Formula & Space group & Method & Average electron effective mass [mₑ] \\
\hline
KLiPaS3 & P21/m & r²SCAN+rVV10 & 11.00 \\